Mn_W+V_Se defect complex in free-standing 2H-WSe2 single layer; rev-vdW-DF2; most stable charge with Fermi level in mid gap: 0.00 e
an adatom of Cs on free-standing monolayer 2H-WS2; r2SCAN+rVV10 (remark: a further charge may be stable); most stable charge with Fermi level in mid gap: 1 e
free-standing 2H-MoS2 monolayer with Y at the S site; dielectric-dependent range-separated hybrid r2SCAN; most stable charge with Fermi level in mid gap: 0.00 e; highest stable charge: 1 e; lowest stable charge: -1 e